compound & space group & case & method & remark & calculated electronic band gap [eV] \\
\hline
(001) NbZrO$_4$ surface & C2/m, no. 12 & 12.8 Å film & GGA-PBEsol & doubtful: a missing or small moment may come from starting with too little spin, or none & 0.00 \\